{"formula": "amorphous In-Ga-Zn oxide (In:Ga:Zn = 5:1:3)", "case": "In atom (bonded to 6 O; 3.92 Å from the defect) at interstitial H (charge +1; as a hydroxyl; nearest metals In at 2.5 Å, Ga at 2.5 Å, Zn at 2.9 Å, In at 2.9 Å and In at 3.1 Å)", "xc": "HSE06 on r2SCAN geometries", "remark": "such values missed their lab check, which had only other elements; a learned potential made the glass; includes a lasting rearrangement of the glass", "indium-115 quadrupolar coupling C_Q [MHz]": -373}
{"formula": "Mo2C", "sg": "Pbcn", "case": "dissolved Sc, rich limits set by the pure elements or spontaneous vacancies, ignoring other compounds", "xc": "DFT-r2SCAN", "remark": "this method missed its lab check", "equilibrium activation energy for diffusion by the Mo vacancy mechanism, relative to its most stable site (Mo-rich limit) [eV]": 5.09, "C-rich equilibrium activation enthalpy of diffusion via V_Mo, with its most stable site as the zero of energy [eV]": 4.84}
{"formula": "free-standing fluorite (Fm-3m) CeO2(110) slab with 8 cation layers", "case": "HCl adsorbed on both faces, 2 per 42 Å² on each", "xc": "r2SCAN+rVV10", "remark": "not checked against measurements; sensitive to the arrangement of H", "⟨d(H2O–cation)⟩ for H2O bound to 1 cation (lower-vacuum-level surface) [angstrom]": 2.49, "avg. Bader charge of 1-fold cation-coordinated H2O on the slab face with lower E_vac [e]": 0.02}
{"formula": "Ta3N5 in the amorphous state", "case": "reaction Ta-N + H2 → Ta-H + H-N of one molecule with one Ta-N bond, one typical site with d(Ta–N) = 2.15 Å, CN(attacked Ta) = 6 N, CN(leaving N) = 4 Ta, ∠Ta–N–Ta = 77°, 103° and 163° to this bond", "xc": "rev-vdW-DF2 on r2SCAN+rVV10 geometries", "remark": "the same calculation in r2SCAN+rVV10 missed its lab check on reaction energies; a learned potential made the glass; the search is unsure in glasses with a metal; the attacked bond doesn't fully break", "reaction energy relative to the gas-phase molecule and the pristine glass (negative = exothermic) [eV]": 0.77}
{"formula": "alpha-aluminum oxide", "sg": "R-3c", "case": "C replacing Al (CAl), charge state -1, free-carrier scattering neglected, directionally averaged", "xc": "r2SCAN + T-matrix and Boltzmann transport", "remark": "this method missed its lab check on dopants that give free carriers; the defect's scattering is probably a little low", "phononic thermal conductivity at 300 K with 1 × 10¹⁷ defects per cubic centimeter [W/(m·K)]": 39.5, "κL at 300 K with 1 × 10¹⁸ defects/cm³ [W/(m·K)]": 39.4, "κph (T = 300 K, n_def = 1 × 10¹⁹ cm⁻³) [W/(m·K)]": 38.0, "lattice thermal conductivity (LTC) with 1 × 10^20 defects/cm^3 at T = 300 K [W/(m·K)]": 30.1, "300 K lattice thermal conductivity at a defect density of 1E21 cm-3 [W/(m·K)]": 15.9}
{"formula": "reaction MoH2(Cp)* → MoH2* + (Cp)* on Mo/Si-terminated tetragonal MoSi2(110)", "xc": "optB88-vdW//rev-vdW-DF2", "remark": "this method puts whole depositions too far uphill", "reaction energy for separately adsorbed reactants and products [eV]": 1.30}
{"formula": "SiO2(101) surface (α-cristobalite) bearing 4.9 OH/nm² as single silanols", "case": "reaction O-Mo(NtBu)2(NMe2)* + H2O → O-Mo(NtBu)(NHtBu)(NMe2)(OH)* (addition across a double bond; following O-H* + Mo(NtBu)2(NMe2)2 → O-Mo(NtBu)2(NMe2)* + HNMe2; the grafted Mo is bonded to one O of the surface), cell cross-section 1.63 nm² parallel to the surface", "xc": "transition-state theory on rev-vdW-DF2//r2SCAN+rVV10", "remark": "not checked against measurements", "base-10 logarithm of the rate constant (s⁻¹) at 300 °C, with the adsorbed state as the initial state": 8.7, "base-10 logarithm of the rate constant (s⁻¹) at 400 °C, with the adsorbed state as the initial state": 9.3}
{"formula": "amorphous ternary oxide containing gallium and zinc in a mole ratio of 5 to 1", "case": "O atom (bonded to 3 Ga; 3.00 Å from the defect) at an O vacancy with one H 4.0 Å away (charge +1; as H on metal; the missing O was bonded to 3 Ga; the metals nearest to the vacant site are Ga at 1.7 Å, Ga at 2.1 Å, Ga at 2.4 Å, Ga at 3.0 Å and Ga at 3.4 Å)", "xc": "DFT-r2SCAN", "remark": "not checked against measurements; a learned potential made the glass; includes a lasting rearrangement of the glass; without the cell's charged background, about 0.2 eV higher per unit of positive charge; with the core hole its sign may differ", "initial-state contribution to the O 1s binding energy shift from the average over O atoms in the defect-free film [eV]": -0.43, "initial-state ΔBE(O 1s) vs. the same atom without the defect [eV]": 0.27}
{"formula": "wurtzite aluminum nitride", "case": "W replacing Al (WAl), charge -1, spin 2, about Cs symmetry, nucleus: N with 3 Al at 1.84 to 1.85 Å and 1 W at 2.03 Å, 2.03 Å from the atom with the most spin", "xc": "DFT-HSE06", "remark": "sensitive to the k-mesh", "principal component of A(¹⁴N) with the smallest absolute value [MHz]": 0.30, "¹⁴N HFC principal value Aii (second largest in magnitude) [MHz]": 2.12, "largest-magnitude principal component of the nitrogen-14 hyperfine interaction [MHz]": -2.28, "core-polarization correction to the ¹⁴N Fermi-contact hyperfine coupling [MHz]": -0.97}
{"formula": "heavily selenium-doped 3C-SiC (F-43m, doping concentration 1.5×10²¹ cm⁻³, 3.12% Si-site substitution)", "case": "periodic array of neutral dopants, at the undoped r2SCAN lattice, second-lowest competing form, site symmetry 3m", "xc": "DFT-r2SCAN", "remark": "not checked against measurements", "total-energy difference from the preferred dopant configuration with site point group -43m [eV]": 0.06, "mean NN distance dNN of Se [angstrom]": 2.072, "length of the shortest bond to selenium [angstrom]": 1.949, "longest first-neighbour distance around the selenium atom [angstrom]": 2.440, "Se off-center displacement [angstrom]": 0.49}
{"formula": "Pb_1 on Ru(10-10)", "xc": "DFT-PBEsol", "d(ad–Ru), shortest, most stable site [angstrom]": 2.82, "height above the topmost atom of the clean surface at the most stable adsorption site [angstrom]": 1.85, "Bader charge at the most stable site [e]": 0.31, "absolute value of the Hirshfeld-projected spin moment on the adatom, most stable site [μB]": 0.00}
{"formula": "monoclinic gallium(III) oxide", "case": "O–Ge defect pair (O_i–Ge_Ga), charge 0, spin 1/2, on the Ga site with 4 O at a mean 1.84 Å, about C1 symmetry, nucleus: Ga with 6 O at 1.93 to 2.07 Å, 2.89 Å from the atom with the most spin", "xc": "PBEsol on HSE06 geometries", "remark": "this charge is never the stable one; the isotropic part lacks core polarization", "A_iso(⁶⁹Ga) [MHz]": -21.4, "dipolar hyperfine coupling T(⁶⁹Ga) (A∥ = A_iso + 2T) [MHz]": -0.50}